With PET-OMat-S (machine-learned potential), we obtain for Si2CSn (space group Pmm2) (remark: without LO-TO splitting) a highest zone-center phonon of 691 cm-1.

With PET-MAD-S 1.6 (machine-learned potential), we obtain for SnPb5Se5Te (space group P3m1) (remark: without LO-TO splitting) a highest zone-center phonon of 160 cm-1.

Calculations on LaPt2Zn2 (space group P4/mmm) with MACE-MPA-0 (machine-learned potential) (remark: without LO-TO splitting) yield a highest zone-center phonon of 212 cm-1.

With PBEsol, we obtain for Mg2ScBiO6 (space group R3) (remark: without LO-TO splitting) a highest zone-center phonon of 625 cm-1.

With PBEsol, we obtain for Nb2Hf3C3N2 (space group I4/mmm) (remark: without LO-TO splitting) a highest zone-center phonon of 648 cm-1.

Calculations on ScSeCl (space group Pmmn) with optPBE-vdW (remark: without LO-TO splitting) yield a highest zone-center phonon of 309 cm-1.

Calculations on As3SbSTe5 (space group R3m) with PET-OMat-S+D3(BJ) (machine-learned potential) (remark: without LO-TO splitting) yield a highest zone-center phonon of 226 cm-1.

With PBEsol, we obtain for TiCaH5 (space group Imma) (remark: without LO-TO splitting) a highest zone-center phonon of 1758 cm-1.

Calculations on Ir5NiSi6 (space group C2/m) with MACE-MPA-0 (machine-learned potential) (remark: without LO-TO splitting) yield a highest zone-center phonon of 374 cm-1.

With PET-OMat-S (machine-learned potential), we obtain for AgRu2Nb (space group P4/mmm) (remark: without LO-TO splitting) a highest zone-center phonon of 217 cm-1.

Calculations on RhCs2Br5 (space group P4/mmm) with SevenNet-0 (machine-learned potential) (remark: without LO-TO splitting) yield a highest zone-center phonon of 188 cm-1.

With HSE06, we obtain for GaAu2NiSc4 (space group R-3m) (remark: without LO-TO splitting) a highest zone-center phonon of 235 cm-1.

With PET-OMat-S (machine-learned potential), we obtain for MnSi2 (space group Fm-3m) (remark: without LO-TO splitting) a highest zone-center phonon of 316 cm-1.

Calculations on VMgF6 (space group Fm-3m) with MACE-MPA-0 (machine-learned potential) (remark: without LO-TO splitting) yield a highest zone-center phonon of 625 cm-1.

With SevenNet-l3i5 (machine-learned potential), we obtain for YbSe (space group Pm-3m) (remark: without LO-TO splitting) a highest zone-center phonon of 99 cm-1.

Calculations on LiMgSrSi2 (space group P4_2/mmc) with PBEsol (remark: without LO-TO splitting) yield a highest zone-center phonon of 412 cm-1.